Simulation summary

According to HSE06 on r2SCAN geometries, a Zn atom (neighbours O at 1.94, 1.99 and 2.02 Å; H at 1.58 Å; nearest metal In at 2.95 Å; 1.58 Å from the defect) at an O vacancy holding one H (charge 0; as H on metal; the missing O was bonded to 2 In and 2 Zn; nearest metals In at 1.7 Å, In at 2.1 Å, Zn at 2.5 Å, Zn at 2.7 Å and Zn at 2.9 Å) in amorphous In-Ga-Zn oxide (In:Ga:Zn = 5:1:6) (remark: a learned potential made the glass; it may ionize in a larger cell; this form is never the stable one in HSE06) has a l = 0 component of the spin population in the atom's PAW augmentation sphere of 0.015 electrons, a l = 1 projected spin population in the atom's PAW augmentation sphere of 0.014 electrons and a d-orbital spin population in the atom's PAW sphere of 0.002 electrons.

According to DFT-r2SCAN, a Zn atom (neighbours O at 1.92, 1.98 and 2.03 Å; nearest metal Ga at 2.62 Å; 2.28 Å from the defect) at an O vacancy holding one H (charge 0; as H on metal; the missing O was bonded to 1 In, 1 Ga and 1 Zn; nearest metals Zn at 2.3 Å, Ga at 2.4 Å, In at 2.6 Å, Ga at 2.9 Å and Zn at 3.1 Å) in a-InGaZnO (In:Ga:Zn = 1:4:1) (remark: a learned potential made the glass; this form is never the stable one in HSE06) has a l = 0 component of the spin population in the atom's PAW augmentation sphere of 0.045 electrons, a l = 1 projected spin population in the atom's PAW augmentation sphere of 0.047 electrons and a d-orbital spin population in the atom's PAW sphere of 0.012 electrons.

At the DFT-r2SCAN level, a Zn atom (neighbours O at 1.89, 1.92 and 2.05 Å; nearest metal Ga at 2.87 Å; 2.05 Å from the defect) at an O vacancy with one H 2.5 Å away (charge 0; as H on metal; the missing O was bonded to 1 In, 1 Ga and 2 Zn; the metals nearest to the vacant site are Ga at 1.8 Å, Zn at 2.1 Å, In at 2.4 Å, Zn at 2.5 Å and Ga at 3.3 Å) in a-InGaZnO (In:Ga:Zn = 1:1:4) (remark: a learned potential made the glass; this form is never the stable one in HSE06) shows a l = 0 component of the spin population in the atom's PAW augmentation sphere of 0.013 electrons, a l = 1 projected spin population in the atom's PAW augmentation sphere of 0.032 electrons and a d-orbital spin population in the atom's PAW sphere of 0.017 electrons.

At the LAK on r2SCAN geometries level, a Ga atom (neighbours O at 1.81, 1.81, 1.84 and 1.87 Å; nearest metal Zn at 2.98 Å; 5.05 Å from the defect) at an O vacancy holding one H (charge 0; as H on metal; the missing O was bonded to 1 In, 1 Ga and 2 Zn; nearest metals Ga at 2.0 Å, Zn at 2.2 Å, In at 2.3 Å, Zn at 2.4 Å and In at 3.5 Å) in non-crystalline InGaZnO4 (remark: a learned potential made the glass; it may ionize in a larger cell; this form is never the stable one in HSE06) shows a l = 0 component of the spin population in the atom's PAW augmentation sphere of 0.005 electrons, a l = 1 projected spin population in the atom's PAW augmentation sphere of 0.003 electrons and a d-orbital spin population in the atom's PAW sphere of 0.001 electrons.

According to DFT-r2SCAN, an In atom (neighbours O at 2.10, 2.12, 2.15 and 2.34 Å; H at 1.83 Å; nearest metal Ga at 3.02 Å; 1.83 Å from the defect) at an O vacancy with one H 2.4 Å away (charge 0; as H on metal; the missing O was bonded to 2 In and 1 Ga; the metals nearest to the vacant site are Ga at 1.7 Å, In at 2.0 Å, In at 2.6 Å, In at 3.1 Å and Ga at 3.5 Å) in a-In-Ga-O (cation ratio In:Ga = 1:2) (remark: a learned potential made the glass; this form is never the stable one in HSE06) has a l = 0 component of the spin population in the atom's PAW augmentation sphere of 0.002 electrons, a l = 1 projected spin population in the atom's PAW augmentation sphere of 0.004 electrons and a d-orbital spin population in the atom's PAW sphere of 0.004 electrons.

According to LAK on r2SCAN geometries, an H atom (neighbours Zn at 1.67 Å (which has 3 O), Zn at 1.68 Å (3 O); nearest O at 2.59 and 2.68 Å) at an O vacancy with one H 2.1 Å away (charge 0; as H on metal; the missing O was bonded to 1 Ga and 3 Zn; the metals nearest to the vacant site are Ga at 1.7 Å, Zn at 2.1 Å, Zn at 2.4 Å, Zn at 2.4 Å and Zn at 3.3 Å) in amorphous Ga-Zn oxide (Ga:Zn = 1:2) (remark: a learned potential made the glass; it may ionize in a larger cell; this form is never the stable one in HSE06) has a l = 0 component of the spin population in the atom's PAW augmentation sphere of 0.004 electrons.

At the DFT-r2SCAN level, a Zn atom (neighbours O at 1.93, 1.99, 2.03 and 2.05 Å; nearest metal Zn at 2.79 Å; 2.67 Å from the defect) at an O vacancy holding one H (charge 0; as H on metal; the missing O was bonded to 1 Ga and 2 Zn; nearest metals Zn at 1.8 Å, Zn at 2.1 Å, Zn at 2.7 Å, Ga at 2.7 Å and Zn at 2.8 Å) in a-Ga-Zn-O (cation ratio Ga:Zn = 1:5) (remark: a learned potential made the glass; this form is never the stable one in HSE06) shows a l = 0 component of the spin population in the atom's PAW augmentation sphere of 0.003 electrons, a l = 1 projected spin population in the atom's PAW augmentation sphere of 0.002 electrons and a d-orbital spin population in the atom's PAW sphere of 0.003 electrons.